Simulation summary

| Formula | Symmetry | Theory | Remark | Heat of formation [eV per atom] |
|---|---|---|---|---|
| TaNi₅ | F4̄3m | RPA@PBEsol | doubtful: it includes the strain energy of another functional's geometry | -0.2 |